According to PBEsol, a (001)-oriented Co₃Mo surface (space group No. 59) (8.8 Å thin film) has a work function Φ of 4.5 eV. At the WC level, the (100) surface of BaPtNiAl5 (space group Imm2) (4.1 Å film) shows a work function Φ of 2.7 eV. At the r2SCAN level, a (112̄0)-oriented Ni₂CoRu surface (space group No. 187) (3.8 Å thin film) (remark: doubtful) shows a work function Φ of 4.2 eV. According to PBEsol, the (001) surface of TaNi4P2 (space group P42/mnm) (5.2 Å film) has a work function Φ of 4.9 eV. According to r2SCAN, a (112̄0)-oriented film of PdRbF₆ (around 8 Å in thickness, indices relative to the ordered structure's axes, outermost F exchanged for Cl) has a work function Φ of 7.3 eV. At the r²SCAN+D3(BJ)-ATM+SOC level, a (110)-oriented AgLa₂Sr surface (space group No. 99) (8.0 Å thin film) shows a work function Φ of 2.7 eV. According to HSE06, the (11-20) surface of IrRh2Pt (space group R-3m) (4.1 Å film) has a work function Φ of 4.5 eV. At the r²SCAN+rVV10 level, a (110)-oriented Ni₅As₂ surface (space group No. 72) (10.3 Å thin film) shows a work function Φ of 4.7 eV. According to HSE06, a (100)-oriented Co₃Fe₅ surface (space group No. 139) (9.9 Å thin film) has a work function Φ of 4.7 eV. At the HSE06 level, the (001) surface of CrB4 (space group Pnnm) (5.7 Å film) shows a work function Φ of 4.4 eV. According to r²SCAN+SOC, a (100)-oriented SnPd₂La₂ surface (space group No. 127) (15.6 Å thin film) has a work function Φ of 2.6 eV. According to LDA, a (001)-oriented Pt₂Co surface (space group No. 63) (9.5 Å thin film) has a work function Φ of 5.7 eV. According to r2SCAN, a (11-20) film of ScCu4P2 (about 8 Å thick (on the ordered crystal's own axes), with Au for the outermost Cu) has a work function Φ of 5.2 eV. According to rMS-RPBEl, a (010)-oriented V₂MgSe₄ surface (space group No. 12) (5.1 Å thin film) has a work function Φ of 4.6 eV. At the AM05 level, a (101)-oriented TaTi₂Si₂ surface (space group No. 127) (9.0 Å thin film) shows a work function Φ of 3.5 eV. At the r²SCAN+rVV10 level, a (112̄0)-oriented GaAgSc surface (space group No. 194) (6.7 Å thin film) shows a work function Φ of 4.5 eV. At the r²SCAN+rVV10 level, a (100)-oriented Rh₃MnSc₂ surface (space group No. 65) (4.4 Å thin film) shows a work function Φ of 4.2 eV. At the BLYP level, a (001)-oriented CuZrLa surface (space group No. 63) (12.3 Å thin film) shows a work function Φ of 2.3 eV. At the HSE06 level, a (110)-oriented ZnCuHfMg surface (space group No. 216) (9.0 Å thin film) shows a work function Φ of 4.2 eV. According to PBEsol, the (010) surface of YbFeGe (space group C2/m) (8.2 Å film) has a work function Φ of 3.8 eV. At the LDA level, a (101)-oriented Al₄InRh₅ surface (space group No. 123) (8.7 Å thin film) shows a work function Φ of 3.9 eV. According to BLYP, a (010)-oriented FeMnSc₂CGe₂ surface (space group No. 8) (9.2 Å thin film) has a work function Φ of 3.5 eV. According to HSE12s, a (010)-oriented Zn₂Ag₃F₈ surface (space group No. 12) (9.6 Å thin film) has a work function Φ of 7.9 eV. At the LDA level, a (112̄0)-oriented ZnAgPdCa surface (space group No. 160) (8.8 Å thin film) shows a work function Φ of 4.1 eV. At the HSE06 level, a (100)-oriented Au₄Ba₃ surface (space group No. 71) (10.9 Å thin film) shows a work function Φ of 2.9 eV. According to r2SCAN, the (11-20) surface of ScPt4Al3 (space group R-3m) (10.7 Å film) has a work function Φ of 4.7 eV. According to r2SCAN, a (100)-oriented film of Bi₂AuSr (thickness ≈ 7 Å, indices referred to the ordered cell) has a work function Φ of 3.4 eV. At the r²SCAN+D3(BJ) level, a (100)-oriented Zn₂Mg₃ surface (space group No. 71) (8.8 Å thin film) shows a work function Φ of 4.1 eV. At the HSEsol level, a (001)-oriented Ir₄Mn surface (space group No. 87) (7.6 Å thin film) (remark: not the ground state) shows a work function Φ of 5.2 eV. According to HSEsol, a (111)-oriented Ir₃U surface (space group No. 221) (6.9 Å thin film) has a work function Φ of 4.4 eV. At the LDA level, a (0001)-oriented Al₂Ti₆O surface (space group No. 164) (9.3 Å thin film) shows a work function Φ of 4.7 eV. According to r2SCAN, the (11-20) surface of LaHfAs2 (space group R-3m) (10.0 Å film) has a work function Φ of 3.3 eV.